First-principles data

r²SCAN+rVV10 predicts that the Mössbauer signal from 121Sb nuclei in GdSb [Fm-3m] has a Sb isomer shift relative to InSb of 1.33 mm/s, a quadrupole coupling eQV_zz at the Sb site of 0.13 mm/s, an EFG Vzz (Sb) of -0.29 ×10²¹ V/m² and a Sb quadrupolar asymmetry parameter ηQ of 0.00. r²SCAN+rVV10 predicts that the Mössbauer signal from 121Sb nuclei in Y5SbSe4 [Immm] has a Sb isomer shift relative to InSb of 1.72 mm/s, a quadrupole coupling eQV_zz at the Sb site of 1.03 mm/s, an EFG Vzz (Sb) of -2.34 ×10²¹ V/m² and a Sb quadrupolar asymmetry parameter ηQ of 0.91. DFT (r2SCAN) predicts that the Mössbauer signal from 121Sb nuclei in Ca2BiSbO6 [R3] has a Sb isomer shift relative to InSb of 7.59 mm/s, a quadrupole coupling eQV_zz at the Sb site of -1.03 mm/s, an EFG Vzz (Sb) of 2.36 ×10²¹ V/m² and a Sb quadrupolar asymmetry parameter ηQ of 0.00. r²SCAN+rVV10 predicts that the Mössbauer signal from 121Sb nuclei in Sr2InSbP [P21/m] has a Sb isomer shift relative to InSb of 0.40 mm/s, a quadrupole coupling eQV_zz at the Sb site of 7.70 mm/s, an EFG Vzz (Sb) of -17.6 ×10²¹ V/m² and a Sb quadrupolar asymmetry parameter ηQ of 0.06. DFT (r2SCAN) gives the 121Sb Mössbauer spectrum of V5Sb(PO4)6 [P1] a Sb isomer shift relative to InSb of -10.17 mm/s, a quadrupole coupling eQV_zz at the Sb site of -1.47 mm/s, an EFG Vzz (Sb) of 3.35 ×10²¹ V/m² and a Sb quadrupolar asymmetry parameter ηQ of 0.85. r²SCAN+rVV10 gives the Mössbauer signal from 121Sb nuclei in Ba2SnSbSe5 [Cmc21] a Sb isomer shift relative to InSb of -6.88 mm/s, a quadrupole coupling eQV_zz at the Sb site of -6.65 mm/s, an EFG Vzz (Sb) of 15.2 ×10²¹ V/m² and a Sb quadrupolar asymmetry parameter ηQ of 0.78. r²SCAN+rVV10 predicts that the Mössbauer signal from 121Sb nuclei in Au4Sb2Te3 [C2/m] has a Sb isomer shift relative to InSb of -2.51 mm/s, a quadrupole coupling eQV_zz at the Sb site of 4.75 mm/s, an EFG Vzz (Sb) of -10.8 ×10²¹ V/m² and a Sb quadrupolar asymmetry parameter ηQ of 0.28. DFT (r2SCAN) predicts that the Mössbauer signal from 121Sb nuclei in LaNiSb [I41md] has a Sb isomer shift relative to InSb of 2.17 mm/s, a quadrupole coupling eQV_zz at the Sb site of 0.90 mm/s, an EFG Vzz (Sb) of -2.04 ×10²¹ V/m² and a Sb quadrupolar asymmetry parameter ηQ of 0.47.